First-principles data

Au3 Ba2 Ga4 In1 [P-4m2], neutral missing Ba atom, 30-atom cell, chemical potentials of the pure elements; r²SCAN; formation enthalpy: 3.50 eV
Ca1 In1 Pd1 [P31m], neutral missing Pd atom (next to 3 Ca and 6 In), 27-atom cell, chemical potentials of the pure elements; HSE06 (remark: doubtful: it includes the strain energy of another functional's geometry); formation enthalpy: 1.82 eV
Ba2Mg4Sn3Ge [P-4m2], neutral Sn vacancy (4-fold site), 30-atom cell, from the pure elements; PBEsol; formation enthalpy: 0.82 eV
Hf2Zr2S3Se5 [P1], neutral Zr vacancy (next to 4 S and 2 Se), 24-atom cell, from the pure elements; HSE06+D3(BJ) (remark: doubtful: it includes the strain energy of another functional's geometry); formation enthalpy: 7.42 eV
Y6ZnGeN8 [P-42m], neutral N vacancy (next to 3 Y and 1 Zn), 32-atom cell, from the pure elements; r²SCAN; formation enthalpy: 2.51 eV
Rh3 Sn2 Y1 [P6mm], neutral antisite Rh on the Sn sublattice, 36-atom cell, chemical potentials of the pure elements; r2SCAN+D3(BJ); formation enthalpy: 2.30 eV
Cs2BaI4 [C2/m], neutral Ba vacancy, 28-atom cell, from the pure elements; LDA (remark: doubtful: it includes the strain energy of another functional's geometry); formation enthalpy: 6.15 eV
Ag1 Au4 Cu2 Sn5 [P3m1], neutral antisite Ag on the Sn sublattice (site 5 of 5), 36-atom cell, chemical potentials of the pure elements; PBEsol (remark: doubtful); formation enthalpy: 0.70 eV
Mg1 Ni8 Y3 [Cm], neutral missing Ni atom (site 2 of 4), 36-atom cell, chemical potentials of the pure elements; PBEsol (remark: doubtful: it relaxed to a cell whose proportions differ from the given one's by over 8%); formation enthalpy: 2.05 eV
Au2 Rh1 Sc1 [P4/mmm], neutral missing Rh atom, 32-atom cell, chemical potentials of the pure elements; HSE06 (remark: doubtful: it includes the strain energy of another functional's geometry); formation enthalpy: 2.22 eV
Ca2MgPt4Ge3 [C222], neutral Pt vacancy (site 2 of 3), 30-atom cell, from the pure elements; r²SCAN; formation enthalpy: 1.29 eV
Pt3 S2 Se3 Te1 [P3m1], neutral Se self-interstitial, 36-atom cell, chemical potentials of the pure elements; HSE06+D3(BJ) (remark: doubtful: it includes the strain energy of another functional's geometry); formation enthalpy: 1.25 eV